DFT results

We ran DFT-HSE06 on one N atom replacing one O atom in amorphous In-Ga-Zn oxide (In:Ga:Zn atomic ratio 3:1:1) (former O site (originally Zn/Zn/In/Zn neighbors at 1.96/2.06/2.08/2.14 Å), E_F at CB edge, vs. 1/2 N2 and 1/2 O2) (remark: a learned potential made the glass; not checked against measurements, and a related check on crystals missed; one site in one model) and found that its formation energy (charge +1) is 4.78 eV and its formation energy (charge -1) is 4.21 eV.

When the (F_i + V_Ge) complex in zinc-blende Si0.5Ge0.5 (an ordered alloy, charge -2, spin 1/2, about Cs symmetry, nucleus: Ge with 4 Si at 2.40 to 2.43 Å, 4.13 Å from the atom with the most spin, mean of 2 alike) is calculated with DFT-HSE06, the net spin on the atom (in its Voronoi cell) is 0.027 electrons, the net s spin on the atom (in its PAW sphere) is 0.003 electrons, the net p spin on the atom (in its PAW sphere) is 0.013 electrons and the net d spin on the atom (in its PAW sphere) is 0.001 electrons.